DFT results

vdW-DF2 run on Ag2HgSiSe3Te in #8 finished: density of states within about 0.2 eV of the Fermi level = 0.055 states/eV per atom